crystal	case	theory	result
c-boron nitride	C(B)–V(B) pair, charge -2, Cs symmetry, atom: the defect's C, with 4 N as neighbours	RPBE at r2SCAN's lattice	single-atom (Einstein) wavenumber (stiffest axis, with all other atoms held) 1031 cm-1
gallium(III) arsenide (GaAs)	B(Ga)–Mg(Ga) pair, charge -1, Cs symmetry, atom: the defect's B, with 4 As as neighbours	r²SCAN	single-atom (Einstein) wavenumber (stiffest axis, with all other atoms held) 512 cm-1; single-atom (Einstein) wavenumber (middle axis, with all other atoms held) 475 cm-1; single-atom (Einstein) wavenumber (softest axis, with all other atoms held) 456 cm-1